DFT results

Q: What does PET-MAD-S 1.6 (machine-learned potential) give for intermetallic Mo4Ag [Fmmm] (ε_[010] = -1.5%, uniaxial)?
A: The cell volume per atom is 16.0 Å3/atom.